When the gas-phase abstraction Ru(C2H5)Cp(CO)2 + Cl → Ru(C2H4)Cp(CO)2 + HCl is calculated with ωB97X-D3(BJ), the Hirshfeld charge of Ru in the first product is 0.32 e, the Cl-H bond length in the second product (bond formed by the reaction) is 1.28 Å, the Cl–H Mayer bond order in the second product (new bond) is 0.99 and the Hirshfeld charge on Cl in the second product is -0.13 e.
We ran ωB97X-D3(BJ) on the gas-phase abstraction Ru(cymene)(tmm) + H → Ru(cyclo[C(CH(CH2)(CH3))CHCHC(CH3)CHCH])(tmm) + H2 (cymene: p-cymene, tmm: trimethylenemethane) and found that its Hirshfeld charge of Ru in the first product is 0.34 e, its second-product H–H separation for the newly formed bond is 0.76 Å and its Mayer bond order of the new H-H bond in the second product is 1.00.
When the gas-phase abstraction Ru(cymene)(tmm) + OH → Ru(cyclo[C(C(CH3)2)CHCHC(CH3)CHCH])(tmm) + H2O (cymene: p-cymene, tmm: trimethylenemethane) is calculated with ωB97X-D3(BJ), the Hirshfeld charge of Ru in the first product is 0.34 e, the O-H bond length in the second product (bond formed by the reaction) is 0.96 Å, the O–H Mayer bond order in the second product (new bond) is 1.00 and the Hirshfeld charge on O in the second product is -0.33 e.